Within PBE+D3(BJ), beta-elemental tin is found to have a basal-plane resistivity scaling figure of merit (ρ_0λ) of 7.918 10⁻¹⁶ Ω m² and a product of resistivity and electron mean free path along the c direction of 8.955 10⁻¹⁶ Ω m².

SnAs (tin monoarsenide) (I4mm, #107) was studied in GGA-PBEsol, where its basal-plane resistivity scaling figure of merit (ρ_0λ) equals 9.480 10⁻¹⁶ Ω m² and its product of resistivity and electron mean free path along the c direction equals 48.22 10⁻¹⁶ Ω m².

MoZr₂C₂N (P3m1, #156) was studied in r2SCAN meta-GGA, where its basal-plane resistivity scaling figure of merit (ρ_0λ) equals 14.42 10⁻¹⁶ Ω m², its product of resistivity and electron mean free path along the c direction equals 33.42 10⁻¹⁶ Ω m², its ν_H equals 0.238, its longitudinal wave velocity of the polycrystalline aggregate equals 8.066 km/s, its aggregate shear-wave velocity V_S equals 4.729 km/s and its Θ_D (elastic) equals 684.1 K.

Within GGA-PBEsol, AlB2-type YB2 (P6/mmm) (at 12 GPa) is found to have a basal-plane resistivity scaling figure of merit (ρ_0λ) of 9.525 10⁻¹⁶ Ω m² and a product of resistivity and electron mean free path along the c direction of 13.93 10⁻¹⁶ Ω m².